Computed values

According to r2SCAN+rVV10 on r2SCAN geometries, amorphous Ge$_{2}$As$_{3}$Se$_{5}$ with one added Co atom (+3 charge state, Fermi level at the middle of the gap, averaged over supercells using the most stable site in each) (remark: not checked against measurements; a learned potential made the glass; the guest binds to a flaw of the glass in some cells; charge or spin leaves the guest in some cells) has a solution energy (against bulk Co) of 1.99 eV and a solution energy (against a free Co atom) of -2.90 eV.
At the PBEsol on rescaled r2SCAN geometries level, I trapped at a vacancy of Ti in TiC (Fm-3m) (I next to 6 C, including the vacancy's formation, I taken from I2 gas, removed Ti referred to the pure element) (remark: not checked against measurements) shows a solution energy (without zero-point energy) of 9.39 eV and a solution energy (with zero-point energy from r2SCAN) of 9.41 eV.
At the RPBE on r2SCAN geometries level, substitutional bismuth (Bi$_\text{Zr}$) in Zr (P6$_{3}$/mmc) (remark: not checked against measurements) shows a solution energy (against bulk Bi) of -0.50 eV.
At the RPBE on r2SCAN geometries level, a vanadium-on-rhodium substitution in RhAl (Pm-3m) (chemical-potential range limited by precipitation of the pure elements or by vacancies forming spontaneously, without other compounds as competing phases) (remark: not checked against measurements) shows a solution energy (Rh-rich, V from bulk V) of 1.76 eV and a solution energy (Al-rich, V from bulk V) of 0.18 eV.